DFT results

Calculations on LiBiZrF$_8$ [I$\bar{4}$] with r2SCAN meta-GGA yield a STH binding energy of 1.42 eV and a STH level depth of 3.09 eV.

Calculations on Na$_2$SeO$_4$ [Fddd] with r2SCAN meta-GGA yield a STH binding energy of 0.95 eV and a STH level depth of 2.51 eV.

Calculations on tetragonal LaOCl [P4/nmm] with r2SCAN meta-GGA yield a STH binding energy of 0.55 eV and a STH level depth of 1.47 eV.

Calculations on BaSn$_3$O$_4$ [P$\bar{6}$2c] with r2SCAN meta-GGA (remark: no self-trapped carrier was found) yield a STH binding energy of 0.00 eV.

Calculations on aphthitalite (K$_{1.5}$Na$_{0.5}$SO$_4$) with r2SCAN meta-GGA yield a STH binding energy of 1.13 eV and a STH level depth of 2.63 eV.

With r2SCAN meta-GGA, we obtain for SrBiO$_2$I [Cmcm] a STH binding energy of 0.19 eV and a STH level depth of 0.60 eV.

With r2SCAN meta-GGA, we obtain for PbAs$_2$O$_6$ [P$\bar{3}$1m] (remark: no self-trapped carrier was found) a STH binding energy of 0.00 eV.

Calculations on Zn$_2$P$_2$O$_7$ [Pmn2$_1$] with r2SCAN meta-GGA yield a STH binding energy of 1.09 eV and a STH level depth of 2.67 eV.

With r2SCAN meta-GGA, we obtain for RbTlO$_2$ [R$\bar{3}$m] a STH binding energy of 0.21 eV and a STH level depth of 0.63 eV.

With r2SCAN meta-GGA, we obtain for KClF$_6$ [R$\bar{3}$m] a STH binding energy of 1.39 eV and a STH level depth of 3.19 eV.

With r2SCAN+rVV10, we obtain for perovskite KMgF$_3$ [Pm$\bar{3}$m] a STH binding energy of 1.29 eV and a STH level depth of 4.01 eV.

With r2SCAN meta-GGA, we obtain for RbAlW$_2$O$_8$ [P$\bar{3}$m1] a STH binding energy of 0.44 eV and a STH level depth of 1.21 eV.

Calculations on AlOBr [Pmmn] with r2SCAN+rVV10 yield a STH binding energy of 0.47 eV and a STH level depth of 1.44 eV.

With r2SCAN meta-GGA, we obtain for BaBe$_3$O$_4$ [P$\bar{6}$2c] a STH binding energy of 0.50 eV and a STH level depth of 1.47 eV.

With r2SCAN+rVV10, we obtain for Cs$_2$CaMgCl$_6$ [P4/mmm] a STH binding energy of 1.12 eV and a STH level depth of 3.16 eV.

With r2SCAN+rVV10, we obtain for Ca$_3$O$_2$(OH)$_2$ [R$\bar{3}$m] a STH binding energy of 0.49 eV and a STH level depth of 1.56 eV.